Formula	Space group	Theory	Remark	Result	experiment
rutile-type MnF2	-	RPBE	-	heat of formation -2.4 eV per atom	formation enthalpy = -803 kJ/mol, or -2.77 eV/atom (298 K)
chalcopyrite-type ZnGeP2	-	r²SCAN+rVV10	the highest polar mode's	zone-center transverse-optic mode frequency ωTO 398 cm⁻¹	-
tetragonal NaBH4	P4_2/nmc	AM05	-	B0 18 GPa	bulk modulus = 22.2 GPa (tetragonal)
rock-salt NaCl	Fm-3m	r2SCAN meta-GGA	-	B0 28 GPa	bulk modulus = 25 GPa (rocksalt, adiabatic)